ordered Hf1.5Zr0.5N in C2/m, #12, neutral zirconium vacancy defect (Vac(Zr)), pure-element reservoirs, 36-atom supercell
functional: HSE
remark: doubtful: it includes the strain energy of another functional's geometry
defect formation energy: 4.04 eV